First-principles data

tetragonal PtPdRhW (P4mm, #99) by DFT-r2SCAN -> heat of formation -0.19 eV per atom
CeAg2UO2Se2 (P4mm) by DFT-r2SCAN -> heat of formation -2.00 eV per atom
Cs2Ag2PaSe4 (C2/m) by r2SCAN+rVV10 -> heat of formation -1.21 eV per atom
tetragonal Ca5Ge2Si (I4/mcm, #140) by DFT-r2SCAN -> heat of formation -0.66 eV per atom
La4RuRh2 (C2/m) by DFT-r2SCAN -> heat of formation -0.56 eV per atom
orthorhombic Cu4Hf2ScSi4 (Immm, #71) by DFT-r2SCAN -> heat of formation -0.57 eV per atom
monoclinic Tc2Br3F3 (P2/c, #13) by r2SCAN+rVV10 -> heat of formation -1.32 eV per atom
RhAsP (P21) by DFT-r2SCAN -> heat of formation -0.64 eV per atom
trigonal Rb3HI2 (P-3m1, #164) by r2SCAN+rVV10 -> heat of formation -1.20 eV per atom
Rb4NpPu3O8 (R-3m) by DFT-r2SCAN -> heat of formation -2.67 eV per atom
tetragonal In8AgMg5 (I-4, #82) by DFT-r2SCAN -> heat of formation -0.05 eV per atom
tetragonal Ga6ZnBa (P4/mmm, #123) by DFT-r2SCAN -> heat of formation -0.33 eV per atom
rhombohedral RhAg6Br12 (R-3, #148) by r2SCAN+rVV10 -> heat of formation -0.38 eV per atom
triclinic C16H13Br4N (P-1, #2) by r2SCAN+rVV10 -> heat of formation -0.01 eV per atom
BaCoAl4 (Pmma) by DFT-r2SCAN -> heat of formation -0.34 eV per atom
rhombohedral RbPF6 (R-3m, #166) by DFT-r2SCAN -> heat of formation -3.02 eV per atom